First-principles data

CdIr2Sn2 (#164), biaxially strained by +3% in the (0001) plane, cell otherwise fixed by HSE06 → lowest q = 0 optical phonon frequency ν_opt (minus sign if imaginary) 61.39 1/cm
Sb2AlNAs2 (#156) by LDA → lowest q = 0 optical phonon frequency ν_opt (minus sign if imaginary) 20.68 1/cm
HfGe3Si2N8 (#160) by PET-OMat-S (machine-learned potential) → lowest q = 0 optical phonon frequency ν_opt (minus sign if imaginary) 131.9 1/cm, direction-averaged lattice contribution to the thermal conductivity at room temperature 7.962 W m-1 K-1, lattice thermal conductivity perpendicular to the c axis at room temperature 7.898 W m-1 K-1, c-axis lattice thermal conductivity at room temperature 8.091 W m-1 K-1, average κ_L at room temperature (isotopically pure) 8.071 W m-1 K-1
PdPt7Ge2 (Cm) by r2SCAN → lowest q = 0 optical phonon frequency ν_opt (minus sign if imaginary) 48.88 1/cm
Hg5Se3Te2 (#160) by MACE-MPA-0 (machine-learned potential) → lowest q = 0 optical phonon frequency ν_opt (minus sign if imaginary) 18.39 1/cm
K3NaSe4O10 (#6) by PBEsol → lowest q = 0 optical phonon frequency ν_opt (minus sign if imaginary) -86.02 1/cm, average high-frequency dielectric constant 3.086, mean long-wavelength refractive index 1.757
Li5NBr2 (Immm), +3.38% shear strain between [010] and [100] by HSE06 → lowest q = 0 optical phonon frequency ν_opt (minus sign if imaginary) 76.15 1/cm
CsRb3Se2 (#115) by r2SCAN → lowest q = 0 optical phonon frequency ν_opt (minus sign if imaginary) 44.30 1/cm
double perovskite Ba2ScTaO6 (Fm-3m) by PET-OMat-S (machine-learned potential) → lowest q = 0 optical phonon frequency ν_opt (minus sign if imaginary) 111.2 1/cm
LiIrTe2 (P-3m1), +4.5% shear strain between [11-20] and [1-100] by PBEsol → lowest q = 0 optical phonon frequency ν_opt (minus sign if imaginary) 142.7 1/cm
BaAgInGa2 (#44) by PBEsol → lowest q = 0 optical phonon frequency ν_opt (minus sign if imaginary) 64.23 1/cm, λ 0.471, electron mean free path at room temperature 7.725 nm
Hf4GaGeC2 (#187) by PET-OMat-S (machine-learned potential) → lowest q = 0 optical phonon frequency ν_opt (minus sign if imaginary) 54.18 1/cm
SbGaN2 (R3m) by r2SCAN (remark: doubtful: it relaxed to a cell whose proportions differ from the given one's by over 8%) → lowest q = 0 optical phonon frequency ν_opt (minus sign if imaginary) -27.59 1/cm
YSc3Al4Ge4 (Cm) by SevenNet-0 (machine-learned potential) → lowest q = 0 optical phonon frequency ν_opt (minus sign if imaginary) 76.80 1/cm
AuGaSe2 (#122) by r2SCAN → lowest q = 0 optical phonon frequency ν_opt (minus sign if imaginary) -26.16 1/cm
YMn2Sn2 (#139) by PBEsol (remark: not the ground state) → lowest q = 0 optical phonon frequency ν_opt (minus sign if imaginary) 82.43 1/cm
spinel cadmium indate (#227), biaxially strained by +2.4% in the (111) plane, cell otherwise fixed by r2SCAN → lowest q = 0 optical phonon frequency ν_opt (minus sign if imaginary) 88.30 1/cm
ZrMo3S6Te2 (P3m1) by r²SCAN+D3(BJ) → lowest q = 0 optical phonon frequency ν_opt (minus sign if imaginary) 15.34 1/cm
LuHfZr2 (#65) by PET-MAD-S 1.6 (machine-learned potential) → lowest q = 0 optical phonon frequency ν_opt (minus sign if imaginary) 47.19 1/cm
Ba2MgInAu4Zn4 (C2/m) by PBEsol → lowest q = 0 optical phonon frequency ν_opt (minus sign if imaginary) 42.19 1/cm
YSc2InN4 (#65), -0.5% equibiaxial strain in (001) by r2SCAN → lowest q = 0 optical phonon frequency ν_opt (minus sign if imaginary) 131.8 1/cm
CaZrO3 (R3c) by rigid-ion Morse (force field) → lowest q = 0 optical phonon frequency ν_opt (minus sign if imaginary) 158.1 1/cm
ZnGePAs (R3m), at 1 GPa by r2SCAN → lowest q = 0 optical phonon frequency ν_opt (minus sign if imaginary) 69.20 1/cm
NaAsS2 (#15) by PBEsol → lowest q = 0 optical phonon frequency ν_opt (minus sign if imaginary) 61.95 1/cm